{"compound": "NiTi3S6", "space_group": "R-3", "method": "r2SCAN meta-GGA", "percent change of axes for 1 percent of volume (a)": 0.29, "percent change of axes for 1 percent of volume (c)": 0.43}
{"compound": "CdI2-type ZrSe2", "method": "r2SCAN+rVV10", "percent change of axes for 1 percent of volume (a)": 0.15, "percent change of axes for 1 percent of volume (c)": 0.69}